Calculations on KMnS2 [C2/c, monoclinic] (under uniaxial strain of +1.6% in the [100] direction) with DFT (PBEsol) yield a net magnetization of 0.50 μ_B/atom.
With DFT (PBEsol), we obtain for Ca2TeSe [P4mm] (P4mm order with 33% unlike pairs) a total-energy difference E − E(ordered P4/nmm) of 5.019 meV atom⁻¹.
Calculations on ZrTiSi2 [Pmmm] with PET-OMat-S (machine-learned potential) (remark: without LO-TO splitting) yield a highest optical phonon frequency at Γ of 372 cm^-1.
Calculations on Sb2TeSe [P3m1] (+1% biaxial strain in the (0001) plane) with HSEsol (remark: doubtful: the step to a band edge, which was taken from another method's bands, may not hold here) yield a calculated bandgap energy of 0.20 eV.